Simulation summary

free-standing (011) slab of polar orthorhombic (Pca21) ZrO₂ with 5 cation layers, polar along c, both faces bare | one-shot HSE06 on r²SCAN+rVV10 orbitals and geometries (remark: not checked against measurements) | energy of the crystal that it was cut from relative to the bulk monoclinic (P21/c) phase: 62.4 meV per cation
free-standing (001) slab of polar orthorhombic (Pca21) HfO₂ with 6 cation layers, bulk P ∥ c, 1 NH₃/face taken up in a 26 Å² cell, P+ and P− faces as cut | HSE06 on r²SCAN+rVV10 geometries (remark: not checked against measurements) | energy of the crystal that it was cut from relative to the bulk monoclinic (P21/c) phase: 72.4 meV per cation
free-standing (110) slab of polar orthorhombic (Pca21) Hf₀.₅Zr₀.₅O₂ with 3 cation layers, polar axis along c, alternating Hf and Zr planes, clean surfaces | one-shot HSE06 on r²SCAN+rVV10 orbitals and geometries (remark: not checked against measurements) | energy of the crystal that it was cut from relative to the bulk monoclinic (P21/c) phase: 66.7 meV per cation